DFT results

Task: estimate the r2SCAN+rVV10 result for a free-standing (110) film of 8 cation layers cut from cubic (Fm-3m) HfO2 (bare) (remark: not checked against measurements; the film left that phase as it relaxed, and what it became depends on the search).
Answer: mean d(M–O_3c) at the surface 2.13 angstrom and average Bader charge of surface O_3c -1.31 e